Calculated properties

LDA run on francium gold selenide (FrAuSe) in #63 finished: hole mass (harmonic mean over directions) = 0.209 m_e